Simulation summary

Within r2SCAN+U, CsNpCl6 [R-3m] is found to have a Cs-site V<sub>zz</sub> of 0.59 ×10²¹ V/m², an EFG asymmetry parameter η at the Cs site of 0.96, an absolute value of eQV_zz/h at the cesium nucleus of 0.049 MHz, a highest pure quadrupole resonance frequency of cesium of 0.009 MHz, a Cl-site V<sub>zz</sub> of 7.01 ×10²¹ V/m² and an EFG asymmetry parameter η at the Cl site of 0.39. Within r2SCAN+rVV10, the calcium cerium telluride Ca<sub>6</sub>CeTe<sub>8</sub> [Fm-3m] is found to have a Ca-site V<sub>zz</sub> of 0.11 ×10²¹ V/m², an EFG asymmetry parameter η at the Ca site of 0.64, an absolute value of eQV_zz/h at the calcium nucleus of 0.109 MHz, a highest pure quadrupole resonance frequency of calcium of 0.022 MHz and a Ce-site V<sub>zz</sub> of 0.00 ×10²¹ V/m². intermetallic YCuAl<sub>3</sub> [Pnma] was studied in r2SCAN, where its Y-site V<sub>zz</sub> equals 3.83 ×10²¹ V/m², its EFG asymmetry parameter η at the Y site equals 0.88, its Cu-site V<sub>zz</sub> equals 1.84 ×10²¹ V/m², its EFG asymmetry parameter η at the Cu site equals 0.33, its absolute value of eQV_zz/h at the copper nucleus equals 9.77 MHz and its highest pure quadrupole resonance frequency of copper equals 4.98 MHz. Mg<sub>3</sub>AsN [P4/mbm] was studied in r2SCAN, where its As-site V<sub>zz</sub> equals -0.77 ×10²¹ V/m², its EFG asymmetry parameter η at the As site equals 0.54, its absolute value of eQV_zz/h at the arsenic nucleus equals 5.76 MHz, its highest pure quadrupole resonance frequency of arsenic equals 3.01 MHz, its N-site V<sub>zz</sub> equals -0.041 ×10²¹ V/m² and its EFG asymmetry parameter η at the N site equals 0.00. Within r2SCAN, Cr<sub>2</sub>Ce<sub>2</sub>Si<sub>2</sub>C [C2/m] is found to have a Cr-site V<sub>zz</sub> of -2.78 ×10²¹ V/m², an EFG asymmetry parameter η at the Cr site of 0.07, an absolute value of eQV_zz/h at the chromium nucleus of 10.1 MHz, a highest pure quadrupole resonance frequency of chromium of 5.04 MHz, a Si-site V<sub>zz</sub> of 3.54 ×10²¹ V/m² and an EFG asymmetry parameter η at the Si site of 0.10. Within r2SCAN, the palladium platinum boride Pd<sub>4</sub>Pt<sub>2</sub>B [Fddd] is found to have a Pd-site V<sub>zz</sub> of 3.50 ×10²¹ V/m², an EFG asymmetry parameter η at the Pd site of 0.12, an absolute value of eQV_zz/h at the palladium nucleus of 55.8 MHz, a highest pure quadrupole resonance frequency of palladium of 16.7 MHz, a B-site V<sub>zz</sub> of -0.67 ×10²¹ V/m² and an EFG asymmetry parameter η at the B site of 0.07. the thallium indium tin iodide Tl<sub>2</sub>In<sub>2</sub>SnI<sub>6</sub> [C2/m] was studied in r2SCAN+rVV10, where its Sn-site V<sub>zz</sub> equals 1.04 ×10²¹ V/m² and its EFG asymmetry parameter η at the Sn site equals 0.49. Within r2SCAN, intermetallic V<sub>2</sub>Rh<sub>3</sub>Pt<sub>3</sub> [P-6m2] is found to have a Rh-site V<sub>zz</sub> of 2.95 ×10²¹ V/m² and an EFG asymmetry parameter η at the Rh site of 0.25. Within r2SCAN, intermetallic Ba<sub>3</sub>Pd<sub>2</sub>Au<sub>4</sub> [C2/m] is found to have a Pd-site V<sub>zz</sub> of 8.91 ×10²¹ V/m², an EFG asymmetry parameter η at the Pd site of 0.04, an absolute value of eQV_zz/h at the palladium nucleus of 142 MHz and a highest pure quadrupole resonance frequency of palladium of 42.6 MHz. Within r2SCAN, intermetallic Mg<sub>8</sub>Pd<sub>2</sub>Pt [C2/m] is found to have a Pd-site V<sub>zz</sub> of 2.74 ×10²¹ V/m², an EFG asymmetry parameter η at the Pd site of 0.20, an absolute value of eQV_zz/h at the palladium nucleus of 43.8 MHz and a highest pure quadrupole resonance frequency of palladium of 13.0 MHz. Within r2SCAN+U, BiCoO<sub>5</sub>P [P2<sub>1</sub>/c] is found to have a Bi-site V<sub>zz</sub> of -65.9 ×10²¹ V/m², an EFG asymmetry parameter η at the Bi site of 0.48, an absolute value of eQV_zz/h at the bismuth nucleus of 673 MHz, a highest pure quadrupole resonance frequency of bismuth of 110 MHz, a Co-site V<sub>zz</sub> of 9.49 ×10²¹ V/m² and an EFG asymmetry parameter η at the Co site of 0.39. Within r2SCAN+U, Sr3Fe2RhO9 [P4/mmm] is found to have a Rh-site V<sub>zz</sub> of -4.66 ×10²¹ V/m² and an EFG asymmetry parameter η at the Rh site of 0.00.